Computed values

[r2SCAN0] Ga2MgS4 (Cmcm): calculated VBM–CBM gap = 1.69 eV